According to r2SCAN, In1 Ti3 (I4/mmm, #139) has a density ρ of 5.88 g/cm3, a decomposition energy ΔEd (compound minus competing phases) of -27 meV/atom, a cohesive energy Ec of 4.31 eV atom⁻¹ and a DOS at EF of 0.62 per eV per atom.

At the r2SCAN level, Ba1 K1 Sb1 (F-43m, #216) shows an E_form of -1.0 eV atom⁻¹.

At the r2SCAN level, K5OCl (C2/c) shows a phonon-limited resistivity at room temperature along the most conductive direction (r2SCAN, with any spin-orbit correction) of 24.54 micro-ohm cm.

At the r2SCAN+rVV10 level, Al1 Ca2 Ge1 O6 (Fm-3m, #225) shows a compression modulus of 195 GPa.